Computed values

Ag3 Sb1 Se4 (#121), mobile electrons
functional: r2SCAN + spin-orbit coupling
remark: The undoped crystal's own electrons and holes change the coefficient by 10 μV/K or more up to 10¹⁸ per cm³ at 300 K, up to 10¹⁹ at 600 K and up to 10²⁰ at 900 K, and the second set's often at heavier doping and lower temperature too. Those values hang on the gap, and on giving electrons and holes the same relaxation time. r2SCAN can close a real gap. HSE06 gives these bands a gap of 0.45 eV
peak relaxation-time-normalized power factor at room temperature: 4.1 ×10¹⁰ W/(m K² s)
peak relaxation-time-normalized power factor at 600 K: 13 ×10¹⁰ W/(m K² s)
peak relaxation-time-normalized power factor at 900 K: 23 ×10¹⁰ W/(m K² s)

Cu1 S2 Y1 (#19), valence-band holes
functional: r2SCAN + spin-orbit coupling
remark: The undoped crystal's own electrons and holes change the coefficient by 10 μV/K or more up to 10¹⁸ per cm³ at 900 K, and the second set's often at heavier doping and lower temperature too. Those values hang on the gap, and on giving electrons and holes the same relaxation time. r2SCAN usually makes a gap too narrow. HSE06 gives these bands a gap of 2.10 eV
peak relaxation-time-normalized power factor at room temperature: 13 ×10¹⁰ W/(m K² s)
peak relaxation-time-normalized power factor at 600 K: 25 ×10¹⁰ W/(m K² s)
peak relaxation-time-normalized power factor at 900 K: 29 ×10¹⁰ W/(m K² s)